First-principles data

## Ti2CN (P4/mmm, no. 123)
GFN1-xTB (tight binding) results
alloy formation enthalpy from the Fm-3m parent compounds TiC and TiN: -57.85 meV atom⁻¹